Computed values

[PBEsol ΔSCF on r2SCAN+rVV10 geometries] α-cristobalite SiO2(101) surface with 4.9 Si-CH3 groups per nm², C atom (in C4H12N2Sn, which has no bond to the surface; bonded to 3 H and N; one of 4 alike) of reacted Sn(NMe2)4 (split into C7H21N3Sn (with CH3 from the slab, with no bond to the surface) and C2H6N (on Si)), coverage 0.61 per nm² (remark: its lab check passed, but had no case like this; other products may be lower): core-level C 1s binding energy (from the vacuum level of the adsorbate-free surface, calibrated to one measured line) = 290.00 eV
[PBEsol ΔSCF on r2SCAN+rVV10 geometries] Mo(110)-(2×1) with 0.5 ML of O in threefold hollow sites, C atom (bonded to 3 H and N; one of 4 alike) of intact adsorbed SiMe2(NMe2)2, coverage 0.89 per nm² (remark: its lab check passed, but had no case like this): core-level C 1s binding energy (from the Fermi level, calibrated to one measured line) = 285.26 eV
[PBEsol ΔSCF on r2SCAN+rVV10 geometries] bare Ru(0001), C atom (in C9H15Pt; bonded to H, 2 C and Pt, and to Ru of the surface; C-C 1.46 to 1.48 Å, C-Pt 2.41 Å, C-surface Ru 2.32 Å; one of 2 alike) of the adsorbed product of the step Pt(MeCp)Me3 → C9H15Pt* + H* (Pt(MeCp)Me3 dissociates at a C-H bond of the ring's methyl), coverage 0.99 per nm² (remark: its lab check passed, but had no case like this; the product may have lower forms): core-level C 1s binding energy (from the Fermi level, calibrated to one measured line) = 285.08 eV
[PBEsol ΔSCF on r2SCAN+rVV10 geometries] a-Al2O3 functionalized with OH at 7.2 groups/nm², C atom (in CO2; bonded to 2 O, and to O of the surface) of reacted CO2 (turned into CHO3 (with OH from the slab, on Al)), coverage 0.90 per nm² (remark: one small patch, and a learned potential made the glass; the surface is metastable, as it has a lower form; other products may be lower; less sure, as electrons probably drifted into a level that the hole pulls down): core-level C 1s binding energy (from the vacuum level of the adsorbate-free surface, calibrated to one measured line) = 295.25 eV